Q: What does rev-vdW-DF2 give for Al(CH3CH(CH2)CH3)2(CH3O) adsorbed on Al-terminated D023-ZrAl3(110) (remark: this method missed its lab check on binding energies; some starts fell apart, so it may be short-lived)?
A: The harmonic free energy of adsorption at 10 Pa (200 °C) is -0.66 eV, the harmonic free energy of adsorption at 10 Pa (300 °C) is -0.35 eV and the harmonic free energy of adsorption at 10 Pa (400 °C) is -0.03 eV.

Q: What does r²SCAN give for an O atom (neighbours Ga at 1.85 Å (which has 4 O), Ga at 1.87 Å (4 O), Ga at 2.04 Å (5 O); 2.33 Å from the defect) at interstitial H (charge -1; as H on metal; nearest metals Ga at 1.5 Å, Ga at 2.7 Å, Ga at 2.9 Å, In at 3.2 Å and Ga at 3.3 Å) in non-crystalline In-Ga oxide of metal composition In:Ga = 1:5 (remark: such values missed their lab check; a learned potential made the glass; usually not the lowest form at this charge; includes a lasting rearrangement of the glass)?
A: The quadrupole coupling C_Q of ¹⁷O is 5.13 MHz and the field-gradient asymmetry η is 0.63.

Task: estimate the HSE06 on r2SCAN geometries result for a Ga atom (bonded to 4 O; to 5 O without the defect; 2.50 Å from the defect) at an O vacancy (charge +2; the missing O was bonded to 2 In and 1 Ga; nearest metals In at 2.0 Å, In at 2.3 Å, Ga at 2.5 Å, In at 3.1 Å and In at 3.4 Å) in amorphous In-Ga-Zn oxide (In:Ga:Zn = 2:1:1) (remark: such values missed their lab check; a learned potential made the glass; includes a lasting rearrangement of the glass).
Answer: quadrupole coupling C_Q of ⁷¹Ga -16.7 MHz

Q: What does harmonic transition-state theory on rev-vdW-DF2 give for the reaction SiBr2Cl* → SiBr2* + Cl* on Sc/Si-terminated ScSi(010) (axes c < a < b) (remark: this method missed its lab check on barriers; the barrier may be too low, as DFT didn't follow the whole path)?
A: The log10 of the forward rate constant in s⁻¹ (200 °C) is 11.3, the log10 of the forward rate constant in s⁻¹ (300 °C) is 11.5, the log10 of the forward rate constant in s⁻¹ (400 °C) is 11.6 and the log10 of the backward rate constant in s⁻¹ (300 °C, per site at unit coverages) is 0.3.